PBEsol on HSE06 geometries gives a platinum atom occupying a zirconium lattice site in monoclinic zirconium(IV) oxide [P21/c] (charge -1, spin 1/2, about C1 symmetry, nucleus: Zr with 7 O at 1.99 to 2.32 Å, 3.97 Å from the atom with the most spin) (remark: this charge is never the stable one) a Voronoi atomic spin population ρ of 0.021 electrons.
harmonic transition-state theory on r²SCAN+rVV10//rev-vdW-DF2 gives *HCOOH → *COOH + *H on CH2CHCHCH2*-precovered Ru(0001), 2.0 CH2CHCHCH2* nm⁻² (slab area 1.02 × 10⁻¹⁴ cm² per cell) (remark: the same calculation in rev-vdW-DF2 missed its lab check on clean surfaces' barriers; any barrier to entering the layer is left out) a log10 of the probability of reaction per impinging gas molecule at 300 °C, provided the layer does not block it of 0.0.
PBEsol on HSE06 geometries predicts that an iron atom occupying a gallium lattice site paired with a boron atom occupying a gallium lattice site in gallium mononitride (charge -1, spin 2, about C1 symmetry, nucleus: Ga with 4 N at 1.91 to 2.00 Å, 3.09 Å from the atom with the most spin) (remark: the isotropic part lacks core polarization) has a Fermi contact term for ⁶⁹Ga of 6.99 MHz and a Ga-69 dipolar hyperfine constant A_dip (A∥ = A_iso + 2A_dip) of 0.69 MHz.
HSE06 on r²SCAN geometries gives orthorhombic Pmc2₁ MgZnO2 with Ge at 2.6×10²¹ cm⁻³ on 12.5% of Mg sites (neutral dopants arranged periodically in an ordered alloy, fixed undoped r2SCAN cell, without spin-orbit interaction) (remark: not checked against measurements; the host is distorted throughout the cell; the valence band edge is ill-defined) a theoretical band center of the lowest impurity band in the band gap, measured from the valence band maximum of 0.17 eV, a theoretical impurity band bottom of the lowest in-gap band, above the VBM of 0.04 eV, a theoretical upper band edge of the lowest dopant band within the bandgap, referenced to the VBM of 0.25 eV, an electron filling of the lowest impurity band in the bandgap of 100 %, a Ge character of the lowest in-gap impurity band of 0.0 % and a projection onto Ge's neighbours of the lowest-lying in-gap impurity band of 25 %.
HSE06 on r²SCAN+rVV10 geometries gives polar orthorhombic Hf0.5Zr0.5O2 (space group 29) with cation-site Mg at 3.12% and compensating O vacancies on 1.56% of the O sublattice ((001) film under +3% biaxial strain, one quasirandom Zr16Hf15MgO63 supercell, lowest of the unconstrained polarization-reversal paths found, 32 f.u. reversed) (remark: not checked against measurements; the path passes a structure below both polar states; its saddle is one of uniform reversal) a ferroelectric switching barrier of 3.8 meV per formula unit.
r²SCAN with half a core hole gives an O atom (neighbours Zn at 1.91 Å (which has 4 O), Zn at 1.91 Å (4 O), Zn at 1.95 Å (4 O)) in a-GaZnO (Ga:Zn = 1:2) (undefected host, quenched structure no. 4, broadening width 1 eV, energies corrected to reproduce the experimental peak in ZnO) (remark: such values missed their lab check; a learned potential made the glass) an oxygen K-edge XAS onset (0.25 Mb cross-section threshold) of 531.60 eV, a normalized first moment of the O K-edge XAS spectrum over 528–548 eV of 538.59 eV, an oxygen K-edge absorption peak energy (1st of 3 peaks) of 536.4 eV, an energy of the 2nd of 3 peaks in the O K-edge XANES of 540.3 eV and an oxygen K-edge NEXAFS peak position (3rd peak out of 3) of 544.3 eV.
r²SCAN+rVV10 on rescaled PBEsol geometries gives (0001) cleavage with Ta replacing Co atoms at the fracture plane in hexagonal cobalt metal [P63/mmc] (Ta coverage 4.78 atoms nm⁻² or 1 per 4 primitive 1×1 cells, no net cell charge, cleavage through a 1.98 Å interlayer gap) (remark: not checked against measurements) an energy per unit cross-sectional area to cleave into two relaxed surfaces of 5.10 J/m2.
r²SCAN with semicore states gives an O atom (bonded to 1 Ga and 2 Zn at 1.79 to 1.92 Å) in a-GaZnO (Ga:Zn = 1:1) (quenched structure 6, no defects) (remark: such values missed their lab check; a learned potential made the glass) an oxygen-17 quadrupolar coupling C_Q of 5.25 MHz.
harmonic transition-state theory on r²SCAN+rVV10//rev-vdW-DF2 predicts that the reaction Hf(MeCp)2* + H* → Hf(MeCp)* + MeCpH* on Si-terminated HfSi(210) (axes b < c < a) (MeCpH: 1-methylcyclopentadiene) (remark: the same calculation in rev-vdW-DF2 missed its lab check on barriers; only an estimate, as no saddle converged) has a base-10 logarithm of the per-site reverse rate constant in s⁻¹ at 300 °C and unit coverages of 11.4.
HSE06 predicts that a vanadium atom occupying an aluminum lattice site in aluminium nitride (charge -1, spin 3/2, about C1 symmetry, nucleus: Al with 4 N at 1.83 to 1.91 Å, 3.12 Å from the atom with the most spin) (remark: the isotropic part lacks core polarization) has a smallest-magnitude principal value of the ²⁷Al hyperfine tensor of 7.09 MHz, an intermediate-magnitude principal component of A(²⁷Al) of 7.67 MHz and a ²⁷Al principal hyperfine constant Aii (largest in magnitude) of 8.99 MHz.
optB88-vdW//rev-vdW-DF2 gives the reaction Ir(hfac)(CO)2(g) + 15/2 O3(g) → Ir(s) + 5/2 CF2O(g) + 9/2 CO2(g) + 15/2 O2(g) + HF(g) (hfac: hexafluoroacetylacetonate) (remark: this method missed its lab check, putting depositions too far uphill) a ΔE_rxn (electronic) of -26.60 eV, a reaction free energy at 200 °C with each gas at 1 bar of -31.53 eV, a reaction free energy at 300 °C with each gas at 1 bar of -32.55 eV and a reaction free energy at 400 °C with each gas at 1 bar of -33.56 eV.
r²SCAN predicts that α-Ga2O3 (R-3c) with Sb on 3.12% of the Ga sites (1.3×10²¹ cm⁻³) (periodic array of neutral dopants, at the undoped r2SCAN lattice, no spin-orbit coupling) (remark: not checked against measurements) has a theoretical mean position of the Sb s gap level above E_VBM of 2.62 eV, a theoretical Sb s gap-state band bottom, measured from the valence-band maximum of 2.35 eV, a theoretical top of the in-gap Sb s band above the valence band maximum of 2.68 eV, an occupation fraction of the Sb s-derived gap state of 100 % and a share on Sb of the Sb s level in the gap of 34 %.
r²SCAN gives Mn-for-Al substitution at the Σ7 (321)[-111] STGB of CsCl-type NiAl (Al substitutional site, 1.1 Å off the boundary plane, 1 solute/0.92 nm²) (remark: not checked against measurements) a ΔE_seg from a substitutional site in bulk NiAl (negative = attractive) of -0.11 eV.
HSE06 predicts that Si on B's site in BN [F-43m] (charge 0, spin 1/2, about C3v symmetry, nucleus: B with 4 N at 1.54 to 1.58 Å, 2.62 Å from the atom with the most spin, mean of 3 alike) (remark: this charge is never the stable one; the cell is far too small for this state; in a test radical the isotropic part was over 25% off the all-electron value) has an a_iso(¹¹B) of 0.10 MHz and an axial part b of the boron-11 hyperfine tensor (where A∥ = a + 2b) of 0.66 MHz.
LAK on r²SCAN geometries predicts that an O atom (bonded to 3 Ga; 3.76 Å from the defect) at interstitial H (charge +1; as a hydroxyl; nearest metals Ga at 2.3 Å, Ga at 2.4 Å, Ga at 2.6 Å, Zn at 2.6 Å and Ga at 3.1 Å) in amorphous Ga-Zn oxide (Ga:Zn = 5:1) (remark: such values missed their lab check; a learned potential made the glass) has an oxygen-17 quadrupolar coupling C_Q of 5.19 MHz.
PBEsol on r²SCAN geometries predicts that vacancy-mediated migration of bismuth in orthorhombic nickel monosilicide [Pnma] (replacing silicon, paired with a silicon vacancy, b the shortest and c the longest axis) (remark: not checked against measurements) has a solute–vacancy binding energy (positive = attractive) of 0.69 eV.
r²SCAN+rVV10 gives a surface Ti atom (bonded to 5 N, and to O of the adsorbate; 0.1 Å below the adsorbate-free surface's top heavy atom) beside intact adsorbed COS on bare TiN (100) substrate (θ = 0.86 nm⁻²) a shortest Ti-N bond distance of 1.98 Å, a largest bond length d(Ti–N) of 2.28 Å and a Ti–O bond length to the adsorbate of 2.10 Å.
ωB97X-D3(BJ) gives the product complex of the gas-phase protolysis Ir(CH3O)2F4 + CH3OH → Ir(CH3O)3F3 + HF (quartet) a H–F distance (bond formed in the reaction) of 0.95 Å and a Mayer bond index of the H-F bond that the reaction creates of 0.91.
r²SCAN gives interstitial H in amorphous In-W-Zn oxide (In:W:Zn = 3:1:2) (remark: a learned potential made the glass; not checked against measurements) a site-to-site standard deviation of the energy difference between the OH configuration with two adjacent trapped electrons and the hydride configuration (q = -1) of 0.39 eV.
rev-vdW-DF2 predicts that the band of the rock of NH2 bonded to Si (the 3rd highest in wavenumber of 3 such; one mode per cell) at the reacting site after the step N-H* + Hf(NEtMe)4 → N-Hf(NEtMe)3* + HNEtMe on β-Si3N4(0001) functionalized with NH2 at 6.0/nm² and NH at 6.0/nm² (computational cell 1.5 nm² in area) (remark: not checked against measurements; the product may have lower forms) has an integrated IR absorption intensity per cell, polarised along the surface normal of 0.4 km/mol.
r²SCAN gives an In atom (bonded to 5 O; 3.63 Å from the defect) at interstitial H (charge +1; as a hydroxyl; nearest metals Ga at 2.3 Å, In at 2.8 Å, Ga at 3.0 Å, Zn at 3.1 Å and Ga at 3.2 Å) in amorphous phase of In-Ga-Zn-O with 1:4:1 cation stoichiometry (remark: such values missed their lab check, which had only other elements; a learned potential made the glass; includes a lasting rearrangement of the glass) a C_Q(¹¹⁵In) of -101 MHz and an EFG asymmetry parameter η of 0.60.
HSE06 on r²SCAN+rVV10 geometries predicts that tetragonal ZrO2:Ti (P42/nmc, Ti at 12.5% of cations) (epitaxial constraint: polar phase (111), biaxial strain +2%, orientation of lowest energy for this phase, 1 SQS, Zr28Ti4O64) (remark: not checked against measurements; the tetragonal cell is distorted, and is tetragonal only on average) has a theoretical energy band gap (counting any defect levels) of 4.8 eV.
PBE0-D3(BJ)//ωB97X-D3(BJ) predicts that the gas-phase protolysis RhF6 + H2O2 → Rh(OOH)F5 + HF (remark: the same calculation in ωB97M-V missed its lab check on activation energies; part of the path wasn't followed, so the barrier may be higher) has an enthalpy of activation at 298 K relative to the separated reactants on the quartet path of -92.1 kJ/mol.
RPBE//r²SCAN+rVV10 predicts that the reaction O-Sb(OEt)2* + H → O-Sb(OEt)* + EtOH (ligand's removal by a hydrogen atom; following O-H* + Sb(OEt)3 → O-Sb(OEt)2* + EtOH; the grafted Sb is bonded to one O of the surface) on α-cristobalite SiO2(101) terminated by 4.9 non-geminal single silanol groups per nm² (slab model with a 1.63 nm² lateral cell) (remark: not checked against measurements) has a reactant adsorption energy (negative if bound) of 0.07 eV, an energy of the separated products relative to the separated reactants of -1.47 eV, a reaction energy ΔE, separated reactants → separated products, at the most favorable site found of -1.41 eV, an E(adsorbed products) − E(separated reactants), before desorption of -1.65 eV and a desorption energy of the gaseous product of 0.19 eV.